Simulation summary

formula; symmetry; system; measured; method; result
Cd5S2Te3; Imm2; -; -; Stillinger-Weber (force field); lowest optical phonon at the zone centre (negative if imaginary) 51.32 cm⁻¹
KIF2; P63/mmc, hexagonal; -; -; DFT-PBEsol; "lowest optical phonon at the zone centre (negative if imaginary) -29.14 cm⁻¹; mean electronic relative permittivity 2.480; long-wavelength refractive index (mean over directions) 1.575"
1T-HfSe2; P-3m1; +1.5% shear strain between [1-100] and [0001]; -; rVV10; lowest optical phonon at the zone centre (negative if imaginary) 82.43 cm⁻¹
Ti3MoIr2; Cmmm, orthorhombic; -1% isotropic strain within the (001) plane; -; DFT-PBEsol; lowest optical phonon at the zone centre (negative if imaginary) 112.8 cm⁻¹
Pd2MgCu3; P4/mmm; -; -; DFT-HSE06; lowest optical phonon at the zone centre (negative if imaginary) 90.97 cm⁻¹
Ti3MoAl4; C2, monoclinic; -; -; DFT-PBEsol; lowest optical phonon at the zone centre (negative if imaginary) 36.35 cm⁻¹
Ca2Zn3CdSe4Te2; P1, triclinic; -; -; DFT-r2SCAN; "lowest optical phonon at the zone centre (negative if imaginary) 39.11 cm⁻¹; mean electronic relative permittivity 6.530; long-wavelength refractive index (mean over directions) 2.555"
MgHg2Zn2Se5; I-4m2; -; -; HISS; lowest optical phonon at the zone centre (negative if imaginary) 22.99 cm⁻¹
In4Al2PAs5; P3m1; -; -; DFT-r2SCAN; "lowest optical phonon at the zone centre (negative if imaginary) 31.70 cm⁻¹; mean lattice thermal conductivity at 300 K 18.74 W/(m K); lattice thermal conductivity across the c axis at 300 K 21.80 W/(m K); mean lattice thermal conductivity at 300 K with a single isotope of each element 18.77 W/(m K)"
zirconia (ZrO2); P42/nmc, tetragonal; -; thermal conductivity 3 W/(m K) (tetragonal (Y-TZP), ceramic, yttria-stabilised), thermal conductivity 3 W/(m K) (tetragonal, ceramic, yttria-stabilised (Y-TZP)); DFT-PBEsol; "lowest optical phonon at the zone centre (negative if imaginary) 115.0 cm⁻¹; mean lattice thermal conductivity at 300 K 5.559 W/(m K); lattice thermal conductivity across the c axis at 300 K 6.238 W/(m K); lattice thermal conductivity along the c axis at 300 K 4.203 W/(m K); mean lattice thermal conductivity at 300 K with a single isotope of each element 5.580 W/(m K)"
TiPtCu4; F-43m, cubic; -; -; DFT-r2SCAN; lowest optical phonon at the zone centre (negative if imaginary) 80.39 cm⁻¹
HfSn2S4Se2; P-3m1; -; -; r2SCAN+rVV10; lowest optical phonon at the zone centre (negative if imaginary) 19.71 cm⁻¹
Ga5Sc3N8; P3m1, trigonal; at the lattice parameters of Ga5Al3N8; -; DFT-PBEsol; "lowest optical phonon at the zone centre (negative if imaginary) 26.43 cm⁻¹; mean electronic relative permittivity 6.174; long-wavelength refractive index (mean over directions) 2.485; birefringence (extraordinary less ordinary index) -0.002"
SrGa6; P4/mmm; -; -; DFT-PBEsol; lowest optical phonon at the zone centre (negative if imaginary) -36.85 cm⁻¹
PbSnSSe; R3m; at 1.5 GPa; -; DFT-PBEsol; lowest optical phonon at the zone centre (negative if imaginary) 60.53 cm⁻¹
Ta3TiW2C3; P3m1; -; -; PET-OMat-S (machine-learned potential); lowest optical phonon at the zone centre (negative if imaginary) 47.17 cm⁻¹